First-principles data

Crystal	Symmetry	System	Theory	Remark	Result
YBiOSe2	P4/nmm, No. 129	-	r²SCAN+D4	-	enthalpy of formation -1.9 eV/atom
Hf7SiO16	P1, No. 1	Ag_{i}	r2SCAN	with the framework broken	interstitial silver binding energy -5.04 eV